{"compound": "cesium magnesium gold sulfide CsMgAuS2", "space_group": "Cmme", "method": "PET-OMat-S (machine-learned potential)", "lowest optical-branch frequency at the BZ center (negative for an imaginary mode) [cm-1]": 19.57}
{"compound": "Hf-Ta-W-Mo compound HfTaWMo", "space_group": "Pm", "method": "DFT-PBEsol", "lowest optical-branch frequency at the BZ center (negative for an imaginary mode) [cm-1]": 113.5, "EPC constant λ": 0.657, "electronic MFP λe (T = 300 K) [nm]": 4.630}
{"compound": "Li2ZnGeSe4", "space_group": "I-42m", "method": "PET-OMat-S (machine-learned potential)", "lowest optical-branch frequency at the BZ center (negative for an imaginary mode) [cm-1]": 72.31}
{"compound": "Li2PdF3Cl", "space_group": "Amm2", "method": "PET-MAD-S 1.6 (machine-learned potential)", "lowest optical-branch frequency at the BZ center (negative for an imaginary mode) [cm-1]": -96.46}
{"compound": "hafnium zinc gallium oxide Hf4ZnGaO2", "space_group": "P-6m2", "method": "DFT-PBEsol", "lowest optical-branch frequency at the BZ center (negative for an imaginary mode) [cm-1]": 48.43}
{"compound": "GaAl3N2As2", "space_group": "P3m1", "method": "DFT-r2SCAN", "lowest optical-branch frequency at the BZ center (negative for an imaginary mode) [cm-1]": 60.16}
{"compound": "1T-TiS2", "space_group": "P-3m1", "method": "r2SCAN+D3(BJ)", "lowest optical-branch frequency at the BZ center (negative for an imaginary mode) [cm-1]": 138.0}
{"compound": "CsAu2Cl2I", "space_group": "P21/m", "method": "MACE-MPA-0 (machine-learned potential)", "lowest optical-branch frequency at the BZ center (negative for an imaginary mode) [cm-1]": -57.04}
{"compound": "BaNb2O6 (barium metaniobate)", "space_group": "C2/m", "system": "-0.8% uniaxial strain along [001]", "method": "DFT-HSE06", "lowest optical-branch frequency at the BZ center (negative for an imaginary mode) [cm-1]": 85.18}
{"compound": "Sn2GeS2Se4", "space_group": "P3m1", "method": "PET-OMAD-S+D3(BJ) (machine-learned potential)", "remark": "doubtful: it relaxed to a cell whose proportions differ from the given one's by over 8%", "lowest optical-branch frequency at the BZ center (negative for an imaginary mode) [cm-1]": 29.46}
{"compound": "Sr2Ru4Si3Ge", "space_group": "Amm2", "system": "at 2.5 GPa", "method": "DFT-r2SCAN", "lowest optical-branch frequency at the BZ center (negative for an imaginary mode) [cm-1]": 122.1}
{"compound": "cesium lanthanum lead fluoride CsLaPbF6", "space_group": "P3", "method": "SevenNet-0 (machine-learned potential)", "lowest optical-branch frequency at the BZ center (negative for an imaginary mode) [cm-1]": 22.17}
{"compound": "ordered In0.75Ga0.25N", "space_group": "I-42m", "method": "DFT-PBEsol", "lowest optical-branch frequency at the BZ center (negative for an imaginary mode) [cm-1]": 125.2, "direction-averaged lattice contribution to the thermal conductivity at 300 K [W m⁻¹ K⁻¹]": 62.47, "in-plane (⊥ c) lattice thermal conductivity at 300 K [W m⁻¹ K⁻¹]": 63.90, "κph ∥ c at 300 K [W m⁻¹ K⁻¹]": 59.61, "Tr(κL)/3 at 300 K with zero isotopic mass variance [W m⁻¹ K⁻¹]": 63.59}
{"compound": "rubidium scandium magnesium bromide RbScMgBr6", "space_group": "P312", "method": "DFT-r2SCAN", "lowest optical-branch frequency at the BZ center (negative for an imaginary mode) [cm-1]": 43.23, "direction-averaged optical dielectric constant": 2.905, "isotropically averaged refractive index n(λ → ∞)": 1.704, "linear birefringence (e-ray index minus o-ray index)": -0.123}
{"compound": "calcium indium sulfide Ca2In2S5", "space_group": "P-3m1", "system": "-1.6% biaxial strain in the (0001) plane", "method": "rVV10", "lowest optical-branch frequency at the BZ center (negative for an imaginary mode) [cm-1]": 27.91}
{"compound": "V4Mo2N3", "space_group": "C2", "method": "DFT-HSE06", "lowest optical-branch frequency at the BZ center (negative for an imaginary mode) [cm-1]": 148.9}
{"compound": "L12 Ni3Co", "space_group": "Pm-3m", "system": "+2.4% biaxial strain in the (001) plane", "method": "MEAM (force field)", "lowest optical-branch frequency at the BZ center (negative for an imaginary mode) [cm-1]": 196.1}
{"compound": "Ti3Ga2", "space_group": "R-3m", "method": "DFT-r2SCAN", "lowest optical-branch frequency at the BZ center (negative for an imaginary mode) [cm-1]": 133.1}
{"compound": "Nb-Ir-Cu compound NbIr2Cu", "space_group": "P4/mmm", "method": "DFT (LDA)", "lowest optical-branch frequency at the BZ center (negative for an imaginary mode) [cm-1]": 84.91}
{"compound": "strontium gold arsenide Sr2AuAs", "space_group": "Fm-3m", "method": "DFT-r2SCAN", "lowest optical-branch frequency at the BZ center (negative for an imaginary mode) [cm-1]": 64.70, "direction-averaged lattice contribution to the thermal conductivity at 300 K [W m⁻¹ K⁻¹]": 1.330, "Tr(κL)/3 at 300 K with zero isotopic mass variance [W m⁻¹ K⁻¹]": 1.332}
{"compound": "zinc blende magnesium selenide", "system": "+2.25% biaxial strain in the (111) plane", "method": "PET-MAD-S 1.6 (machine-learned potential)", "lowest optical-branch frequency at the BZ center (negative for an imaginary mode) [cm-1]": 261.0, "direction-averaged lattice contribution to the thermal conductivity at 300 K [W m⁻¹ K⁻¹]": 25.61, "in-plane (⊥ c) lattice thermal conductivity at 300 K [W m⁻¹ K⁻¹]": 25.49, "κph ∥ c at 300 K [W m⁻¹ K⁻¹]": 25.83, "Tr(κL)/3 at 300 K with zero isotopic mass variance [W m⁻¹ K⁻¹]": 28.65}
{"compound": "TaNb3Mo4", "space_group": "Pmmm", "system": "-0.8% uniaxial strain along [010]", "method": "DFT-r2SCAN", "lowest optical-branch frequency at the BZ center (negative for an imaginary mode) [cm-1]": 87.61}
{"compound": "Hf-Rh compound Hf2Rh", "space_group": "I4/mcm", "method": "DFT-PBEsol", "lowest optical-branch frequency at the BZ center (negative for an imaginary mode) [cm-1]": 72.22}
{"compound": "CoGe", "space_group": "Pnma", "system": "-3% biaxial strain in the (010) plane", "method": "DFT-r2SCAN", "lowest optical-branch frequency at the BZ center (negative for an imaginary mode) [cm-1]": 106.2}